Calculated properties

Task: estimate the PBEsol on r2SCAN geometries result for Ga(Ti) in orthorhombic TiSi2 (Fddd) (remark: not checked against measurements).
Answer: dissolution energy of Ga with elemental bulk Ga and Ti as reference states 3.84 eV

Q: What does r2SCAN+rVV10 give for a single Al adatom at an A step (with a square microfacet), with Si in every second site of its edge, of Al(111) (remark: this method missed its lab check on barriers; the adatom is metastable, as it's lower once it enters or rearranges the surface; the added element's arrangement is assumed)?
A: The upper-terrace diffusion barrier (hopping) is 0.051 eV, the ledge diffusion barrier, hopping at the foot of the step is 0.515 eV, the step-down diffusion barrier via the hopping mechanism, relative to the upper-edge site is 0.361 eV, the ESB for a descending hop (descent transition state relative to terrace transition state) is 0.132 eV, the step-down diffusion barrier via atomic exchange, relative to the upper-edge site is 0.002 eV and the step-edge (Ehrlich–Schwoebel) barrier for interlayer exchange, descent saddle minus terrace saddle is -0.227 eV.

Q: What does transition-state theory on r2SCAN+rVV10 give for the reaction [CHO2]* + MoO2Cl2 → Cl* + [CHO2]MoO2Cl at a full inhibitor layer of HCOOH (bound by HCOOH + OH* → CHO2* + H2O; 4.1 per nm²) on amorphous SiO2 with 4.1 OH/nm² (1.45 nm² cell, gas at 10 Pa) (remark: not checked against measurements; an unconfirmed saddle; one patch of a glass that a learned potential made; the slab has a lower form; with estimated vibrations)?
A: The Arrhenius activation energy referenced to the adsorbed state at 400 °C is 1.83 eV, the log10 A (s⁻¹), reaction from the adsorbed state, 400 °C is 12.4, the common logarithm of the forward reaction rate coefficient (per second, from the adsorbed state) at 400 °C is -1.3, the log10 of the backward rate constant (s⁻¹) at 400 °C is 4.5 and the log10 of the reaction probability at 400 °C is -11.7.

Q: What does r²SCAN give for an O atom (bonded to 3 Ga; 3.10 Å from the defect) at interstitial H (charge -1; as a hydroxyl; nearest metals Ga at 2.4 Å, Ga at 2.4 Å, Ga at 2.8 Å, Ga at 3.2 Å and Ga at 3.4 Å) in amorphous Ga2O3 (remark: not checked against measurements; a learned potential made the glass; metals trap two of the electrons, and in HSE06 such forms are almost never as stable as charge +1; includes a lasting rearrangement of the glass; without the cell's charged background, about 0.2 eV higher per unit of positive charge; with the core hole its sign may differ)?
A: The initial-state O 1s core-level binding energy shift relative to the O average in the defect-free film is -0.43 eV and the initial-state O 1s core-level binding energy shift relative to the same atom in the defect-free structure is -0.34 eV.

Q: What does a mean-field microkinetic model on rev-vdW-DF2 (worse than guessing on published processes) give for Mo(acac)3/NH3 thermal ALD of Mo on the Mo(110) substrate with an extra H2 step ending each cycle (doses: 10 Pa for 2 s then 100 Pa for 10 s then 100 Pa for 10 s, with 5 s purges, acac: acetylacetonate) (remark: this model missed its lab check; the precursor already loosens a ligand as it lands; the model has no sink for the precursor's carbon, so any that stays limits growth; no growth of Mo, with solid MoC favoured; that may be false, as this functional puts deposition too far uphill; not yet steady)?
A: The net Mo atom uptake per ALD cycle at 400 °C is 0.011 atoms/nm².

Q: What does HSE06 ΔSCF on r2SCAN+rVV10 geometries give for an O atom (in O2S; bonded to S, and to Si of the surface) of reacted SO2 (inserted into a surface Si-Si bond) on Si(100)-(2×1), with one Cl on each dimer atom (coverage 0.85 per nm²) (remark: its lab check passed, but had no case like this; other products may be lower)?
A: The O 1s XPS peak position on a binding-energy scale zeroed at the adsorbate-free surface's vacuum level and calibrated with one measured line is 537.46 eV.

Task: estimate the scalar-relativistic CCSD(T) result for the isolated neutral Be–S diatomic system (lowest electronic state found, classical scattering by the repulsive part of the potential, by centre-of-mass energy) (remark: not checked against measurements).
Answer: diffusion cross section at 100 eV 1.68 Å², diffusion cross section at 300 eV 0.792 Å², diffusion cross section at 1000 eV 0.312 Å² and diffusion cross section at 3000 eV 0.104 Å²

Task: estimate the rev-vdW-DF2//r2SCAN+rVV10 result for the reaction SiH2(g) → SiH2* (addition to dangling bonds; the Si atom bridges the two sites) at two bonded surface atoms (bare Si and bare C) on 4H-SiC(11-20) with all other sites capped by H (1.07 nm² cell) (remark: not checked against measurements; a structure isn't fully relaxed).
Answer: energy of reaction, from isolated reactants to product -3.19 eV

Task: estimate the r2SCAN+rVV10 result for a free-standing (110) film of 6 cation layers cut from tetragonal (P42/nmc) ZrO2 (indexed on a 3.6 × 3.6 × 5.2 Å cell, with 1 × (O replaced by 2 F) on each face per 26 Å² cell) (remark: not checked against measurements; it may have no barrier to the lower form; only metastable; the k-mesh can miss a band edge).
Answer: bulk-referenced EA on the higher-vacuum-level side of the slab 3.96 eV and electron affinity from the bulk CBM at the surface with the lower vacuum level 3.90 eV

Task: estimate the rev-vdW-DF2 result for the reaction CoH(PF3)4(g) + 3 SiH2Cl2(g) → CoSi(s) + 2 SiHCl3(g) + 4 PF3(g) + 5/2 H2(g) (remark: this method missed its lab check, putting depositions too far uphill).
Answer: electronic contribution to the reaction energy 0.63 eV, ΔG_rxn (200 °C, each gas at 1 bar) -2.68 eV, ΔG_rxn (300 °C, each gas at 1 bar) -3.29 eV and ΔG_rxn (400 °C, each gas at 1 bar) -3.90 eV

Q: What does ωB97M-V/SMD//B3LYP-D4 give for the first transition state in the aqueous cleavage of the Si-Si bond of Si(SiH3)F2-SiH3 (a cluster model of silicon) by water (helped by HF) (3 further explicit waters, etchant at 1 mol/L, associative path; at this point: Si-O forms and H transfer)?
A: The Si–Si(leaving group) Wiberg bond index is 0.93, the IAO-derived charge of the silicon center is 1.15 e, the IAO atomic charge on the departing Si atom is 0.33 e and the Wiberg bond order (WBO) of the forming silicon–oxygen bond is 0.30.

Q: What does r2SCAN+rVV10 give for wurtzite GaN with Ca on 12.5% of the cation sites and compensating vacancies on 4.17% of the N sites (stress-free, one quasi-random Ga42Ca6N46 cell, lowest unconstrained path found for polarization reversal in 48 formula units) (remark: not checked against measurements)?
A: The energy barrier to polarisation reversal, ΔEb is 74.7 meV per formula unit.

Q: What does LAK on r2SCAN geometries give for an O atom (bonded to 2 In and 1 Ga; 3.41 Å from the defect) at interstitial H (charge +1; as a hydroxyl; nearest metals Zn at 2.2 Å, Ga at 2.4 Å, In at 2.5 Å, In at 2.8 Å and In at 2.9 Å) in a-InGaZnO (In:Ga:Zn = 5:1:3) (remark: such values missed their lab check; a learned potential made the glass)?
A: The ¹⁷O QCC (C_Q) is 4.31 MHz.

Task: estimate the HSE06 on r2SCAN geometries result for an H atom (neighbours Zn at 1.77 Å (which has 4 O), In at 2.38 Å (5 O); nearest O at 2.29 and 2.43 Å) with the most spin in its sphere at interstitial H (charge 0; as H on metal; nearest metals Zn at 1.8 Å, In at 2.4 Å, Zn at 2.6 Å, In at 2.7 Å and Zn at 2.8 Å) in a-InGaZnO4 at a low density of 5.24 g/cm³ (remark: a learned potential made the glass; the structure isn't a minimum in HSE06; this form is never the stable one in HSE06).
Answer: isotropic hyperfine constant A_iso of ¹H 897 MHz, ¹H hyperfine coupling tensor principal component (smallest in magnitude) 892 MHz, intermediate-magnitude principal value of the ¹H hyperfine tensor 895 MHz and ¹H hyperfine interaction along the principal axis of strongest coupling 902 MHz

Task: estimate the GGA-PBEsol result for Sr/Sn co-substituted wurtzite AlN with cation-site fractions of 4.17% Sr and 4.17% Sn (stress-free, one quasi-random Al44Sr2Sn2N48 cell) (remark: the same calculation in r2SCAN+rVV10 missed its lab check).
Answer: electronic dielectric constant in the basal plane 4.82 and ion-clamped dielectric constant parallel to c 5.02

Q: What does ωB97X-D3(BJ) give for gaseous Ir(MeCp)(chd)⁻ (doublet, rearranged, anion of: (1,3-cyclohexadiene)(methylcyclopentadienyl)iridium) (remark: the ion is at best metastable)?
A: The smallest Ir–C separation is 2.064 angstrom.

Q: What does r2SCAN-D4//ωB97X-D3(BJ) give for the gas-phase dissociative ionization e⁻ + LaH(vinyl)2 → La(vinyl)2 + H⁺ + 2 e⁻ (remark: not checked against measurements)?
A: The thermochemical onset at 0 K is 16.46 eV.

Task: estimate the r2SCAN+rVV10//rev-vdW-DF2 result for the Langmuir–Hinshelwood reaction between Mo(NH)Br* and H* giving Mo(NH)* and HBr* on Mo/N-terminated beta-Mo2N(001) (remark: the same calculation in rev-vdW-DF2 missed its lab check; probably too high; only an estimate, as no saddle converged; the top lies below the separated reactants or products).
Answer: energy barrier measured from the isolated adsorbed reactants 2.94 eV

Q: What does GGA-PBEsol give for wurtzite GaN with Yb on 16.7% of the cation sites (stress-free, one quasi-random Ga40Yb8N48 cell, single domain) (remark: not checked against measurements)?
A: The piezoelectric coefficient e33 is 1.27 C/m², the piezoelectric coefficient e31 is -0.52 C/m², the piezoelectric coefficient e15 is -0.30 C/m² and the e31,f is -1.03 C/m².

Q: What does rev-vdW-DF2 give for the Cl adatom on Rh(100) (1.7 Cl atoms/nm², most stable site)?
A: The maximum host-atom displacement is 0.05 angstrom and the host-lattice distortion energy E_dist is 0.07 eV.

Task: estimate the GGA-PBEsol result for MgO in the B1 (NaCl) phase ((001) film clamped to the lattice of NbN, space group I4/mmm) (remark: not checked against measurements).
Answer: computed energy gap 4.05 eV

Q: What does r²SCAN give for a free-standing 1.05 nm thick (110) film of cubic RhAl (Pm-3m) (5 atomic layers, with 8 F atoms/nm² adsorbed in an ordered layer on the top face, 300 K, current along [001]) (remark: not checked against measurements)?
A: The width-normalised ballistic conductance for a chemical potential shift of -0.2 eV is 9.43 G₀/nm, the width-normalised ballistic conductance for a chemical potential shift of -0.1 eV is 8.55 G₀/nm, the width-normalised ballistic conductance for a chemical potential shift of +0.1 eV is 7.13 G₀/nm and the width-normalised ballistic conductance for a chemical potential shift of +0.2 eV is 6.52 G₀/nm.

Task: estimate the PW6B95-D3(BJ)//ωB97X-D3(BJ) result for the product complex of the gas-phase silylation Ru(C2H5)Cp(CO)2 + SiH4 → Ru(C2H5)(SiH3)(CO)2 + CpH (singlet) (remark: not checked against measurements).
Answer: enthalpy minus the summed enthalpies of the isolated reactants, all at 298 K 53.5 kJ mol⁻¹

Task: estimate the r2SCAN on r2SCAN+rVV10 geometries result for the reaction Si-O + H2O → Si-OH + H-O of one molecule with one Si-O bond in amorphous Y2Si2O7 (at one 1.64 Å bond picked as typical, with the attacked Si bonded to 4 O, and the leaving O to 1 Si and 2 Y at angles of 97° and 124° to the bond) (remark: barely checked against measurements; a learned potential made the glass; other bonds change too; probably about 0.2 eV too low, to judge by coupled cluster on molecules; the search is unsure in glasses with a metal; the highest of 2 saddles; includes the molecule's move from another atom, where it may react more easily; a higher saddle may lie on the way).
Answer: energy barrier relative to the most stable pre-reaction complex at the bond 1.49 eV